First-principles data

r²SCAN+rVV10 gives a 3-monolayer-thick WS₂ film stacked as AbA CaC AbA (stacking sequence read from the bottom up, capital letters denote anions) (remark: not checked against measurements) an average electrostatic potential at the atoms of layer 2 relative to those of layer 1 (layers numbered from the bottom) of 60.1 mV, an interlayer electron transfer from layer 1 up to layer 2 of -1.73 ×10¹² cm⁻², an average electrostatic potential at the atoms of layer 3 relative to those of layer 2 (layers numbered from the bottom) of -60.1 mV and an interlayer electron transfer from layer 2 up to layer 3 of 1.73 ×10¹² cm⁻². r²SCAN+rVV10 predicts that a 5-layer stack of WSe2 in AbA CaC AcA BaB AbA stacking (stacking sequence read from the bottom up, capital letters denote anions) (remark: not checked against measurements) has an average electrostatic potential at the atoms of layer 2 relative to those of layer 1 (layers numbered from the bottom) of 53.8 mV, an interlayer electron transfer from layer 1 up to layer 2 of -1.49 ×10¹² cm⁻², an average electrostatic potential at the atoms of layer 3 relative to those of layer 2 (layers numbered from the bottom) of 1.3 mV, an interlayer electron transfer from layer 2 up to layer 3 of 0.03 ×10¹² cm⁻², an average electrostatic potential at the atoms of layer 4 relative to those of layer 3 (layers numbered from the bottom) of 47.2 mV and an interlayer electron transfer from layer 3 up to layer 4 of -1.44 ×10¹² cm⁻². r²SCAN+rVV10 predicts that a 5-layer stack of MoS2 in AbA CaC AbA BcB CaC stacking (stacking sequence read from the bottom up, capital letters denote anions) (remark: not checked against measurements) has an average electrostatic potential at the atoms of layer 2 relative to those of layer 1 (layers numbered from the bottom) of 61.6 mV, an interlayer electron transfer from layer 1 up to layer 2 of -1.81 ×10¹² cm⁻², an average electrostatic potential at the atoms of layer 3 relative to those of layer 2 (layers numbered from the bottom) of -55.2 mV, an interlayer electron transfer from layer 2 up to layer 3 of 1.79 ×10¹² cm⁻², an average electrostatic potential at the atoms of layer 4 relative to those of layer 3 (layers numbered from the bottom) of -56.6 mV and an interlayer electron transfer from layer 3 up to layer 4 of 1.77 ×10¹² cm⁻².